First-principles data

According to hybrid DFT (HSE06), C$_{\mathrm{i}}$ in Ge (remark: an unsure finite-size correction; a lower state may be missing; a charge may not be stable; unreliable, as a larger cell changes the relaxation energy greatly; this method missed its lab check on levels) has an average phonon energy ⟨ħω⟩ for electron trapping at a defect of charge +1 of 31 meV.

At the r²SCAN with HSE06 band edges level, Ba$_{\mathrm{Si}}$ in zinc-blende Ge$_{0.5}$Si$_{0.5}$ (F$\bar{4}$3m, no. 216) (remark: not converged with the cell's size; unreliable, as a larger cell changes the relaxation energy greatly) shows a ⟨ħω⟩ (h⁺ capture, initial q = -1) of 19 meV.

According to hybrid DFT (HSE06), W$_{\mathrm{Al}}$ in AlSb (remark: unreliable, as a larger cell changes the relaxation energy greatly) has an average phonon energy ⟨ħω⟩ for electron trapping at a defect of charge +1 of 24 meV.

At the r²SCAN with HSE06 band edges level, Re on Si's site in diamond cubic Si (Fd-3m) (remark: unreliable, as a larger cell changes the relaxation energy greatly) shows an average phonon energy ⟨ħω⟩ for electron trapping at a defect of charge 0 of 42 meV.

According to hybrid DFT (HSE06), Pt$_{\mathrm{Ga}}$ in GaAs (remark: unreliable, as a larger cell changes the relaxation energy greatly) has a ⟨ħω⟩ (h⁺ capture, initial q = -1) of 21 meV.